1. NaCl-type mercury polonide: r²SCAN+rVV10 theoretical band gap 0.00 eV
2. WC-type ruthenium monoboride: r2SCAN formation energy -0.36 eV per atom
3. (0001)-oriented Tl$_4$As$_2$O$_7$ surface in P$\bar{3}$m1: r²SCAN+rVV10 ionization potential 5.83 eV
4. L21 Pd$_2$ZrIn: r2SCAN net magnetic moment 0.00 μB per atom
5. zinc-blende gallium arsenide in F$\bar{4}$3m: r2SCAN formation energy -0.45 eV per atom [measured: formation enthalpy = -17 kcal/mol (298 K)]
6. Y2Ni2Al in Immm, (013) surface, no spin: r2SCAN work function 3.42 eV
7. ordered ZnTe$_{0.5}$S$_{0.5}$ in I$\bar{4}$2d, temperature: 300: r²SCAN+rVV10 lattice thermal conductivity in its best direction at 300 K by the Boltzmann equation in r2SCAN 14.01 W/(m K), mean lattice thermal conductivity with one isotope of each element at 300 K by the Boltzmann equation in r2SCAN 14.95 W/(m K), share of the heat-carrying phonons' scattering that is by four-phonon collisions at 300 K by the Boltzmann equation in r2SCAN 19.3 %, free path beyond which half of the heat is carried at 300 K by the Boltzmann equation in r2SCAN 202.3 nm, lattice thermal conductivity along a at 300 K by the Boltzmann equation in r2SCAN 14.01 W/(m K), lattice thermal conductivity along b at 300 K by the Boltzmann equation in r2SCAN 14.01 W/(m K)
8. MgHgTe2 in R3m: r²SCANh (remark: without LO-TO splitting) highest zone-center phonon frequency 244 cm⁻¹
9. Mn3MoO6 in R-3: r²SCAN+U theoretical least direct gap 1.02 eV, theoretical band gap with spin-orbit coupling 0.83 eV
10. GdInO3 in Pnma: HSE06 theoretical band gap 4.24 eV
11. (C$_4$H$_3$O$_2$N$_2$F)(C$_2$H$_3$OF$_3$) in P2$_1$: an optimally tuned hybrid theoretical band gap 6.48 eV
12. Cs3GeTe3 in C2/c, (11-1) surface: r2SCAN (remark: may be polar) surface energy 0.23 J/m²
13. Ba$_3$In$_2$O$_5$F$_2$ in I4/mmm: HSE06 theoretical band gap 3.22 eV
14. (100)-oriented AgCuCdSnS$_4$ surface in I$\bar{4}$: r2SCAN surface energy 0.67 J/m²
15. (013)-oriented V$_5$GaC$_2$ surface in Immm: r²SCAN+rVV10 work function 3.97 eV
16. SnW2O8 in P2/c, (100) surface: r2SCAN surface energy 0.45 J/m²
17. bismuth oxyselenide (Bi$_2$O$_2$Se) in I4/mmm: HSE06 theoretical band gap 1.09 eV
18. Sr3B2N4 in Pm-3m: r²SCAN+rVV10 bulk modulus 80 GPa
19. ordered Mg$_{0.75}$Hg$_{0.25}$Te in I$\bar{4}$2m: r²SCAN+rVV10 density 4.81 g/cm³, energy above competing phases 10 meV/atom, cohesive energy 2.81 eV/atom
20. LaFeB in I4/mmm: revTPSS density 6.38 g/cm³, states at Fermi level 0.82 per eV per atom
21. YNi$_5$B$_2$ in Immm: r²SCAN, Reuss's bound at 300 K Reuss bulk modulus at 300 K by r2SCAN 185.0 GPa
22. (001)-oriented AgIn$_2$PSe$_2$ surface in I$\bar{4}$m2: r²SCAN+rVV10 (remark: may be polar) surface energy 1.06 J/m²
23. Cu$_2$NiSiO$_5$ in C2/m, temperature: 300: HSE06 (remark: without scattering by spins) lattice thermal conductivity in its best direction at 300 K by the Boltzmann equation in HSE06 7.23 W/(m K), mean lattice thermal conductivity with one isotope of each element at 300 K by the Boltzmann equation in HSE06 4.89 W/(m K), lattice thermal conductivity along a at 300 K by the Boltzmann equation in HSE06 5.18 W/(m K), lattice thermal conductivity along b at 300 K by the Boltzmann equation in HSE06 4.20 W/(m K), lattice thermal conductivity along c at 300 K by the Boltzmann equation in HSE06 6.92 W/(m K)
24. ScCu$_2$Si$_2$ in I4/mmm: r²SCAN, from the optical spectrum plasma energy of the free electrons 4.53 eV